Simulation summary

r2SCAN gives Be_{Ga} in cubic gallium arsenide a distance between Be and its nearest neighbor As in the -1 charge state of 2.29 angstrom and a displacement of Be from the lattice site in charge state -1 of 0.05 angstrom.
r2SCAN gives Be_{Al} in B3 aluminum arsenide a distance between Be and its nearest neighbor As in the -1 charge state of 2.31 angstrom and a displacement of Be from the lattice site in charge state -1 of 0.03 angstrom.